First-principles data

antiperovskite Na3OI, -1.2% biaxial strain parallel to (001) | RPBE | volume: 22.3 Å³ per atom
SnSiS4 (F-43m) | MACE-MPA-0 (machine-learned potential) | volume: 51.3 Å³ per atom
KFe2P2 (I4/mmm) | DFT (PBE) (remark: doubtful: it includes the strain energy of another functional's geometry) | formation energy from the elements: -0.48 eV per atom
MgZn2O3 (P3m1) | DFT (PBE) | electron effective mass: 0.22 mₑ
AuCu3-type ThSn3 (Pm-3m), -3% biaxial strain parallel to (001) | DFT (r2SCAN) | ρ_calc: 9.302 g/cc | mean nearest-neighbour distance: 3.253 Å | distance from thorium to the closest atom in its first coordination shell: 3.253 Å | distance from Th to its farthest first-shell neighbor: 3.383 Å | relative change in the (001) interplanar spacing: 4.596 % [experiment: unstrained ThSn3 (L12, Pm-3m): density 9.3 g/cm³ (298 K, X-ray powder diffraction)]
NbSTe (P-3m1), P3m1 atomic arrangement with 25% mixed pairs | PBE+D3(BJ) | ρ_calc: 6.387 g/cc | mean nearest-neighbour distance: 2.565 Å | unit-cell edge length a: 3.476 Å | c: 25.11 Å
Pd2Ni2GeSi3 (Pm), +1.5% biaxial strain parallel to (001) | DFT (PBEsol) | average DOS within approximately ±0.2 eV of the Fermi level: 0.282 states/eV per atom | energy difference ΔE with respect to the unstrained lattice: 3.751 meV/atom | direction-averaged in-plane stress σ_ip (positive for tension): 3.057 GPa
BiVC2 (P63mc) | revPBE (remark: doubtful: the gap is so narrow that the bands may be crossed or inverted) | computed E_g^dir: 0.422 eV